Simulation summary

compound	system	functional	remark	O 1s binding energy shift relative to O bonded to C in gas-phase HCOOH [eV]
pristine MgO(100)	O atom (in CHO2; bonded to C, and to Mg of the surface; accepting an H bond from O; one of 2 alike) of reacted HCOOH (split into CHO2 (on Mg) and H (on O)), coverage 0.71 × 10¹⁴ cm⁻²	HSE06 ΔSCF on r2SCAN+rVV10 geometries	not checked against measurements; other products may be lower	-2.63